DFT results

We ran one-shot HSE06 on r²SCAN+rVV10 orbitals and geometries on the 6-cation-layer unsupported (101) slab of anatase TiO$_{2}$ (space group I41/amd) (2×1 cell, bare, 1 Ce_Ti per 39 Å² cell, dopants in the outermost cation layer) (remark: the same calculation in r2SCAN+rVV10 missed its lab check) and found that its Ce segregation energy relative to the film center, negative when favorable is -0.918 eV per Ce.
When MgZnO2 (Pmc21) with Si on 12.5% of the Mg sites (2.6×10²¹ cm⁻³) (ordered alloy, periodic array of neutral dopants, at the undoped r2SCAN lattice, no spin-orbit coupling) is calculated with HSE06 on r²SCAN geometries (remark: this method missed its lab check; the Fermi level is uncertain), the ε$_{F}$ − ε$_{v}$ is 5.585 eV and the energy upshift ΔE of the fundamental absorption edge is 1.777 eV.
We ran ωB97M-V/SMD//B3LYP-D4 on the Ge-N bond-breaking reaction in wet etching of an oxidized germanium nitride surface (modeled as the cluster GeF$_{3}$-NH$_{2}$) by aqueous HF (with 3 extra explicit water molecules and 1 M etchant, via an associative route) (remark: this method missed its lab check) and found that its electronic energy of the reactant complex relative to the isolated reactants is -20.5 kJ/mol, its electronic energy change from the separated reactants to the first intermediate (adduct) is -86.9 kJ/mol, its electronic energy change from the isolated reactants to transition state 2 (2 transfers of hydrogen) is -77.8 kJ/mol, its E$_{el}$(INT2, adduct) − E$_{el}$(separated reactants) is -109.0 kJ/mol, its ΔE‡_elec (separated reactants → TS3, Ge–O bond formation) is -106.3 kJ/mol and its IM3 adduct electronic energy (vs. free reactants) is -171.4 kJ/mol.
When an ordered monolayer of the thiol C6H6S (R-SH → RS* + ½ H2, R = phenyl) on adsorbate-free TiC(100) is calculated with optB88-vdW on rev-vdW-DF2 geometries (remark: not checked against measurements; a small difference, which magnifies errors), the differential reaction energy per molecule from 3.06 to 3.57 molecules/nm² (negative = favorable) is -1.0 eV and the differential reaction energy per molecule from 3.57 to 4.29 molecules/nm² (negative = favorable) is -0.5 eV.